Compound, Case, Functional, Mean length of the B atom's bonds to the host (in the top atomic layer) [Å], Mean length of the B atom's bonds to the host (in the second atomic layer) [Å], Mean length of the B atom's bonds to the host (in the third atomic layer) [Å], Mean length of the B atom's bonds to the host (in the fourth atomic layer) [Å], Mean length of the B atom's bonds to the host (in the fifth atomic layer) [Å]
GaN(11-20) surface without adsorbates, "neutral B atom on Ga's site, 1.14 nm² simulation cell", r2SCAN+rVV10, 1.49, 1.65, 1.66, 1.66, 1.66